Calculated properties

Task: estimate the HSE06 ΔSCF on r2SCAN+rVV10 geometries result for a C atom (in C2H5; bonded to 3 H and C) of reacted AlEt3 (split into C4H10Al (on O) and C2H5 (on Si)) on amorphous SiO2 with 4.1 Si-CH3 groups/nm² (adsorbed at a surface density of 0.69 × 10¹⁴ per cm²) (remark: not checked against measurements; one small patch, and a learned potential made the glass; other products may be lower).
Answer: C 1s chemical shift ΔEb against C with 3 H and one C as neighbours in a free triethylaluminium (TEAl) molecule -0.30 eV